DFT results

ordered In0.5Ga0.5N(11-20) (P3m1), t_film = 6.7 Å | PBE+D3(BJ) (remark: doubtful: it includes the strain energy of another functional's geometry) | specific surface energy 1.59 J/m²
ordered NiGe0.5Si0.5(001) (P21), t_film = 9.2 Å | PET-OMat-S (machine-learned potential) | specific surface energy 0.73 J/m²